HISS + one-dimensional multiphonon theory with HSE06 coupling predicts that Sr on Hf's site in monoclinic HfO2 (space group P21/c) (net spin 2 μB at charge +2 and 1 μB at charge +1, in a metastable form at charge +1) (remark: the host also self-traps holes; such values missed their lab check badly, and real capture can be far faster) has a σ_p (direct multiphonon, 300 K, q = +1) of 1.7e-17 cm².